Computed values

Compound, Space group, Theory, Remark, Result
BaSnTe2, #14, r2SCAN+rVV10 shifted to the HSE06 gap, -, long-wavelength index of refraction 3.09; electronic contribution to the dielectric constant 9.52; real refractive index (589 nm) 4.70; birefringence Δn at long wavelengths 0.206; 589 nm birefringence 1.885; photon energy at which the direct absorption coefficient reaches 1 μm⁻¹ 2.00 eV
GdH2, Fm-3m, r²SCAN, -, Gd 5d partial density of states at the Fermi level per eV per Gd atom 0.62; Gd 4f partial density of states at the Fermi level per eV per Gd atom 0.028; H 1s partial density of states at the Fermi level per eV per H atom 0.004
ScPt6Al, #123, r²SCAN, -, Al NQCC (absolute value) 0.583 MHz; highest-frequency Al NQR line 0.175 MHz
Li2GaAlSi2O8·2H2O, P21, HSE06, -, calculated minimum direct band gap 6.47 eV; calculated SOC-corrected band gap 6.41 eV
C15 LaOs2, #227, r²SCAN, elastically unstable, density 15 g/cc
Y3Pd4Ge4, #71, r²SCAN, -, average QTAIM charge of Y 1.78 e; average QTAIM charge of Pd -0.87 e; average QTAIM charge of Ge -0.47 e
Zr2InS, #160, r²SCAN, -, Fermi-level density of states 0.55 per eV per atom
Sr2Mg3Zn4Al, #115, r²SCAN, -, interband ε_2 at 0.5 eV 85; interband ε_2 at 0.75 eV 46; interband ε_2 at 1 eV 29; interband ε_2 at 1.25 eV 21; interband ε_2 at 1.5 eV 17; interband ε_2 at 2 eV 12
Y8As3TeSe4, #166, r2SCAN+rVV10, -, dip position in the reflection spectrum 610 nm; R at the reflectance dip 9 %
TiRh5In4, #123, r²SCAN, -, atomic volume 16 Å³/atom
InTeS2, R-3m, r2SCAN+rVV10, -, formation energy -0.4 eV per atom
MgAl2Te2Se2, #1, r2SCAN+rVV10, -, Al–Se nearest-neighbor distance 2.41 Å; Mg–Se nearest-neighbor distance 2.59 Å; Al–Te nearest-neighbor distance 2.61 Å
Li2SiO3, Cmc21, r²SCAN, -, linear pressure coefficient of E_g 63.4 meV/GPa; calculated band-gap deformation potential dE_g/d ln V -5.22 eV; calculated derivative of the smallest direct gap with respect to ln V -5.42 eV; incompressibility K 82.4 GPa
MnFe2Pt9, #123, r²SCAN, -, 11 component of the elastic stiffness tensor in Voigt notation 327 GPa; 12 component of the elastic stiffness tensor in Voigt notation 196 GPa; 13 component of the elastic stiffness tensor in Voigt notation 198 GPa; 33 component of the elastic stiffness tensor in Voigt notation 327 GPa; 44 component of the elastic stiffness tensor in Voigt notation 118 GPa; 66 component of the elastic stiffness tensor in Voigt notation 120 GPa
BaTi2F11, #46, r²SCAN, -, Ba-site V_zz 2.34 ×10²¹ V/m²; barium electric field gradient (EFG) asymmetry parameter 0.31; Ba NQCC (absolute value) 13.4 MHz; highest-frequency Ba NQR line 6.79 MHz
HfTi3C2, P-3m1, r²SCAN, -, bare conduction-electron plasma energy E_p 2.97 eV; minimum unscreened plasma energy over polarizations 2.29 eV; lowest volume plasmon energy E_p 17.21 eV; solar absorptance of an opaque sample 52 %; visible light transmittance of a 10 nm film 40 %; bandwidth of hyperbolic dispersion 0.00 eV
Pd2ZrSe3, #11, r2SCAN+rVV10, -, Zr-site V_zz 2.47 ×10²¹ V/m²; zirconium electric field gradient (EFG) asymmetry parameter 0.30; Zr NQCC (absolute value) 10.5 MHz; highest-frequency Zr NQR line 3.10 MHz
AgMoCl6, #148, r2SCAN+U+rVV10, -, atomic volume 23 Å³/atom
Ag3Zn, #139, r²SCAN, -, Fermi-level density of states 0.26 per eV per atom
Na2LiHoCl6, R3, r2SCAN+rVV10 shifted to the HSE06 gap, 4f levels left out, photon energy at which the direct absorption coefficient reaches 1 μm⁻¹ 6.96 eV; calculated onset energy in excess of the band gap E_g 0.15 eV; photon energy at which the direct absorption coefficient reaches 10 μm⁻¹ 7.02 eV; absorption coefficient at 589 nm from direct transitions 0.00 per μm; photovoltaic efficiency limit of a 0.5 μm film from direct optical transitions 0.0 %
FeGeSbO6, #163, r2SCAN+U, -, atomic volume 10 Å³/atom
Nb4Ru5Pt, #12, r²SCAN, -, shear modulus 98.5 GPa; E 262 GPa; Poisson ratio 0.33; density 11.5 g/cc; incompressibility K 255 GPa; universal anisotropy index (5G_V/G_R + K_V/K_R − 6) 0.23
Pr(HPO3)(H2PO2)·2H2O, #19, r2SCAN+rVV10, -, hole effective mass along [010] 1.3 mₑ; effective mass of holes in the a direction 5.6 mₑ
Mg12CuIn3, #123, r²SCAN, -, bare conduction-electron plasma energy E_p 6.67 eV; minimum unscreened plasma energy over polarizations 6.04 eV; lowest volume plasmon energy E_p 11.48 eV; −Re(ε)/Im(ε) at a wavelength of 633 nm 2.2; solar absorptance of an opaque sample 15 %; visible light transmittance of a 10 nm film 21 %